First-principles data

formula, system, functional, remark, result
B substituting for Si at the coincidence interface of tetragonal MoSi2(110) with Ta-terminated WC-type TaN(0001), "substituting on the most compressed Si site, one solute atom per 0.71 nm², matched at 4:9 surface cells, rotated by 0.1°, TaN strained by 2.8% and 2.5%", DFT-r2SCAN, "not checked against measurements; an idealized interface, with no sites tried inside the TaN", "solute binding energy relative to a substitutional site in bulk MoSi2, negative if bound -0.40 eV"
amorphous InGaZnO4, "O atom (bonded to 2 In and 1 Zn at 1.93 to 2.12 Å), defect-free, quenched sample 2", HSE06 on r2SCAN geometries, such values missed their lab check; a learned potential made the glass, C_Q (e²qQ/h) of ¹⁷O 5.43 MHz
"Ru(0001), with a quarter layer of O in hcp hollows (2×2)", "intact adsorbed NH2, coverage 0.99 per nm²", r2SCAN on r2SCAN+rVV10 geometries, -, work function after adsorption 4.81 eV
clean α-Al2O3(0001) surface, "ordered monolayer of the carboxylic acid C3H6O2 (R-COOH → RCOO* + H*, R = ethyl, H* on a surface anion), grafting density 3.41 molecules/nm², 2 per simulation cell", rev-vdW-DF2, "this kind of calculation missed its lab check; such changes were mostly too negative; a surface atom has sunk, which raises the work function, and another form may be as low", Φ_coated − Φ_uncoated (step in E_vac at zero band bending) 0.35 eV